Ga$_{3}$P$_{4}$ (space group Cm); r2SCAN+rVV10; volumetric mass density: 3.99 g/cm³; formation energy ΔE$_{cp}$ relative to the most competing phases: 32 meV/atom; atomization energy per atom: 3.73 eV atom⁻¹; D(E$_{F}$): 0.00 per eV per atom
AlBa$_{2}$N$_{3}$Ni (space group P$\bar{1}$); DFT-r2SCAN; volumetric mass density: 4.77 g/cm³; formation energy ΔE$_{cp}$ relative to the most competing phases: 209 meV/atom; atomization energy per atom: 4.52 eV atom⁻¹; D(E$_{F}$): 0.45 per eV per atom
Ti3CrC (space group P4/mmm); DFT-r2SCAN; volumetric mass density: 5.04 g/cm³; formation energy ΔE$_{cp}$ relative to the most competing phases: 96 meV/atom; atomization energy per atom: 5.39 eV atom⁻¹; D(E$_{F}$): 0.69 per eV per atom
HfNa$_{3}$O$_{5}$Tb (space group P2$_{1}$/c); DFT-r2SCAN; volumetric mass density: 6.29 g/cm³; formation energy ΔE$_{cp}$ relative to the most competing phases: 4 meV/atom
F$_{4}$IrO (space group P$\bar{3}$c1); DFT-r2SCAN; volumetric mass density: 5.79 g/cm³; atomization energy per atom: 3.65 eV atom⁻¹
AgH$_{4}$In$_{2}$O$_{6}$ (space group P$\bar{1}$); r2SCAN+rVV10; volumetric mass density: 5.81 g/cm³; formation energy ΔE$_{cp}$ relative to the most competing phases: 41 meV/atom; atomization energy per atom: 3.93 eV atom⁻¹
InAlNbTe5 (space group P-1); r2SCAN+rVV10; volumetric mass density: 5.66 g/cm³; formation energy ΔE$_{cp}$ relative to the most competing phases: 53 meV/atom; atomization energy per atom: 3.66 eV atom⁻¹; D(E$_{F}$): 0.24 per eV per atom
Hf$_{3}$P$_{4}$ (space group P4/nmm); r2SCAN+rVV10; volumetric mass density: 8.81 g/cm³; formation energy ΔE$_{cp}$ relative to the most competing phases: 66 meV/atom; atomization energy per atom: 6.11 eV atom⁻¹; D(E$_{F}$): 0.30 per eV per atom
Cu$_{3}$LaO$_{6}$ (space group R3m); DFT-r2SCAN; volumetric mass density: 5.43 g/cm³; formation energy ΔE$_{cp}$ relative to the most competing phases: 119 meV/atom; atomization energy per atom: 4.60 eV atom⁻¹
BGaN$_{2}$ (space group Pm); DFT-r2SCAN; volumetric mass density: 4.44 g/cm³; formation energy ΔE$_{cp}$ relative to the most competing phases: 177 meV/atom; atomization energy per atom: 5.49 eV atom⁻¹
Co$_{3}$CrGa$_{8}$ (space group P4/mmm); DFT-r2SCAN; volumetric mass density: 7.46 g/cm³; atomization energy per atom: 3.49 eV atom⁻¹; D(E$_{F}$): 0.284 per eV per atom
In$_{2}$MoO$_{5}$ (space group C2/c); r2SCAN+U; volumetric mass density: 6.62 g/cm³; formation energy ΔE$_{cp}$ relative to the most competing phases: 69 meV/atom
Hf2GeO6 (space group Pbcn); DFT-r2SCAN; volumetric mass density: 8.82 g/cm³; formation energy ΔE$_{cp}$ relative to the most competing phases: 52 meV/atom; atomization energy per atom: 6.84 eV atom⁻¹
Ga$_{2}$IrO$_{5}$ (space group P$\bar{1}$); DFT-r2SCAN; volumetric mass density: 7.58 g/cm³; formation energy ΔE$_{cp}$ relative to the most competing phases: 141 meV/atom; atomization energy per atom: 4.89 eV atom⁻¹
VMoAlGe3 (space group C2); DFT-r2SCAN; volumetric mass density: 7.31 g/cm³; formation energy ΔE$_{cp}$ relative to the most competing phases: 78 meV/atom; atomization energy per atom: 4.42 eV atom⁻¹; D(E$_{F}$): 0.59 per eV per atom
beta-Ca$_{2}$O$_{4}$Si; DFT-r2SCAN; volumetric mass density: 3.33 g/cm³; atomization energy per atom: 6.20 eV atom⁻¹; vs expt.: density = 3.27 g/cm³ (β, 298 K)
BrCrS (space group Pmmn); r2SCAN+rVV10; volumetric mass density: 4.09 g/cm³; formation energy ΔE$_{cp}$ relative to the most competing phases: -3 meV/atom; atomization energy per atom: 3.84 eV atom⁻¹; vs expt.: density = 4.148 g/cm³ (single crystal, 100 K, single-crystal XRD)
Cu3SiO3 (space group P1); DFT-r2SCAN; volumetric mass density: 5.02 g/cm³; formation energy ΔE$_{cp}$ relative to the most competing phases: 74 meV/atom; atomization energy per atom: 4.99 eV atom⁻¹; D(E$_{F}$): 0.11 per eV per atom
B$_{2}$Mg$_{4}$Sn (space group I4/mmm); DFT-r2SCAN; volumetric mass density: 2.76 g/cm³; formation energy ΔE$_{cp}$ relative to the most competing phases: 374 meV/atom; atomization energy per atom: 3.03 eV atom⁻¹; D(E$_{F}$): 0.34 per eV per atom
Ru$_{3}$Sr$_{5}$ (space group R$\bar{3}$m); DFT-r2SCAN; volumetric mass density: 4.11 g/cm³; atomization energy per atom: 3.40 eV atom⁻¹; D(E$_{F}$): 0.63 per eV per atom
Cu2PtSi (space group P4/nmm); DFT-r2SCAN; volumetric mass density: 11.43 g/cm³; formation energy ΔE$_{cp}$ relative to the most competing phases: 119 meV/atom; atomization energy per atom: 4.76 eV atom⁻¹; D(E$_{F}$): 0.30 per eV per atom
SrSc3As3 (space group P4/nmm); DFT-r2SCAN; volumetric mass density: 4.51 g/cm³; formation energy ΔE$_{cp}$ relative to the most competing phases: 227 meV/atom; atomization energy per atom: 4.40 eV atom⁻¹; D(E$_{F}$): 0.34 per eV per atom
BaYNiO4 (space group P4/nmm); r2SCAN+U; volumetric mass density: 6.08 g/cm³; formation energy ΔE$_{cp}$ relative to the most competing phases: 88 meV/atom; D(E$_{F}$): 0.40 per eV per atom
Sr4Y4(P2Se6)Se8 (space group P-1); DFT-r2SCAN; volumetric mass density: 4.00 g/cm³; atomization energy per atom: 4.48 eV atom⁻¹